First-principles data

BEEF-vdW predicts that Sn substituting for Hg in Cu2HgSiS4 (space group Pmn21) (1 in 4) (remark: doubtful: it includes the strain energy of another functional's geometry) has a substitutional energy of -0.44 eV.
r2SCAN+SOC predicts that a niobium dopant on a zirconium site in rhombohedral Hf₂ZrC₂ (space group R-3m) (1 in 7) (remark: doubtful: it includes the strain energy of another functional's geometry) has a substitutional energy of 0.44 eV.
r²SCAN predicts that a bismuth dopant on a silicon site (site 3 of 3) in beta′-Mg₉Si₅ (1 in 10) has a substitutional energy of 0.12 eV.
GGA-PBEsol predicts that a vanadium dopant on a tungsten site in orthorhombic Mg₃WN₄ (space group Pmn2₁) (1 in 4) has a substitutional energy of 1.49 eV.
optB88-vdW gives an aluminum dopant on a gallium site in hexagonal Mg₂RhGa (space group P6₃/mmc) (1 in 8) (remark: doubtful: it includes the strain energy of another functional's geometry) a substitutional energy of -0.24 eV.
optB88-vdW gives an antimony dopant on a germanium site (site 1 of 4) in trigonal Ni₆PtGe₄ (space group P3m1) (1 in 12) (remark: doubtful: it includes the strain energy of another functional's geometry) a substitutional energy of -0.16 eV.
rVV10 predicts that Mg substituting for Sn (site 1 of 2) in SnS2 (space group R-3m) (1 in 12) has a substitutional energy of 0.32 eV.
PET-OMAD-S (machine-learned potential) predicts that a selenium dopant on a phosphorus site in trigonal Al₄N₃P (space group P3m1) (1 in 4) has a substitutional energy of 0.13 eV.
AM05 predicts that a selenium dopant on a chlorine site in rhombohedral KClF₂ (space group R-3m) (1 in 8) (remark: doubtful: it includes the strain energy of another functional's geometry) has a substitutional energy of 0.88 eV.
HSE gives a bismuth dopant on a tungsten site (site 1 of 3) in monoclinic Ta₃W₃Mo (space group Cm) (1 in 12) a substitutional energy of 2.83 eV.
HSE gives a tellurium dopant on an arsenic site (site 4 of 4) in rhombohedral AlB₃As₄ (space group R3m) (1 in 16) (remark: doubtful: it includes the strain energy of another functional's geometry) a substitutional energy of 2.18 eV.
optB88-vdW gives Se substituting for As in InB2P2As (space group P3m1) (1 in 4) (remark: doubtful: it includes the strain energy of another functional's geometry) a substitutional energy of 1.05 eV.
rVV10 gives a ruthenium dopant on a tantalum site (site 1 of 2) in 6R-tantalum diselenide (space group R3m) (1 in 8) a substitutional energy of 0.69 eV.
GGA-PBEsol gives a nickel dopant on a rhodium site in tetragonal ScRhGa₅ (space group P4/mmm) (1 in 4) a substitutional energy of 0.56 eV.
TM gives an oxygen dopant on a fluorine site in cubic silver trifluoride (AgF₃) (space group Im-3) (1 in 24) (remark: doubtful: it includes the strain energy of another functional's geometry) a substitutional energy of 2.62 eV.
HSE predicts that Zr substituting for Y in Y2PtCu4Ga3 (space group P-4m2) (1 in 8) has a substitutional energy of 0.84 eV.
optB88-vdW predicts that a nitrogen dopant on an oxygen site in orthorhombic SrScPO (space group Pmc2₁) (1 in 8) (remark: doubtful: it includes the strain energy of another functional's geometry) has a substitutional energy of 4.42 eV.
DFT-LDA gives a zinc dopant on a tin site in C15b MgCu₄Sn (1 in 4) (remark: doubtful: it includes the strain energy of another functional's geometry) a substitutional energy of 0.38 eV.
r²SCAN predicts that an iron dopant on a manganese site (site 2 of 4) in trigonal Nb₃WMn₈ (space group P3m1) (1 in 24) (remark: doubtful: the cells may differ in a second way, such as a distortion that only some of them made, so their differences needn't come from the stated change) has a substitutional energy of -4.37 eV.
PET-OMAD-S (machine-learned potential) predicts that a gallium dopant on an aluminum site in cubic Sc₆Al₂N (space group Fm-3m) (1 in 8) has a substitutional energy of -0.36 eV.
MACE-MPA-0 (machine-learned potential) predicts that a strontium dopant on a calcium site in monoclinic ordered Ba₀.₇₅Ca₀.₂₅ (space group C2/m) (1 in 8) has a substitutional energy of -0.05 eV.
PET-OMat-S (machine-learned potential) gives an indium dopant on a gallium site (site 2 of 2) in monoclinic Sc₅Ga₃ (space group C2/m) (1 in 12) a substitutional energy of 0.49 eV.
DFT-LDA gives a palladium dopant on a molybdenum site in 2H-molybdenum disulfide (space group P6₃/mmc) (1 in 18) (remark: doubtful: it includes the strain energy of another functional's geometry) a substitutional energy of 5.18 eV.
rVV10 gives an arsenic dopant on a sulfur site in rhombohedral V₂CS₂ (space group R-3m) (1 in 14) a substitutional energy of 1.28 eV.